Computed values

formula & case & theory & remark & result \\
\hline
clean (100)-oriented TiN surface & surface Ti atom (bonded to 5 N, and to O of the adsorbate; 0.1 Å below the adsorbate-free surface's top heavy atom) beside intact adsorbed H2O, coverage 0.86 × 10¹⁴ cm⁻² & r2SCAN ΔSCF on r2SCAN+rVV10 geometries & its lab check passed, but had no case like this; its calibration, in a metal, may not carry over & Ti 2p3/2 core-level binding energy relative to E$_F$ (calibrated against one experimental peak) 454.87 eV \\
bare (001) surface of C54-TiSi$_2$ & surface Ti atom (bonded to 8 Si, and to F of the adsorbate; 0.1 Å above the adsorbate-free surface's top heavy atom) beside intact adsorbed SiF4, coverage 0.64 × 10¹⁴ cm⁻² & PBEsol ΔSCF on r2SCAN+rVV10 geometries & its lab check passed, but had no case like this; the thin slab distorts; the surface is metastable, as it has a lower form; its calibration, in a metal, may not carry over; a bond of the surface opens & Ti 2p3/2 core-level binding energy relative to E$_F$ (calibrated against one experimental peak) 454.15 eV \\
monoclinic HfO2(001) between TiN(111) electrodes & Ti atom (bonded to 3 N at 2.08 to 2.11 Å; in the electrode's outer plane) in a stack & PBEsol ΔSCF on r2SCAN geometries & atoms' shifts narrowly missed their lab check; one small model of the interface & Ti 2p3/2 core-level binding energy referenced to E$_F$ and calibrated against one experimental peak 455.05 eV; Ti 2p core-level shift (CLS) with respect to the mean line inside the electrode -0.59 eV; Ti 2p XPS shift (initial-state part, referenced to the average peak position inside the electrode) -0.48 eV; Ti 2p BE shift due to final-state effects, relative to the mean BE inside the electrode -0.11 eV \\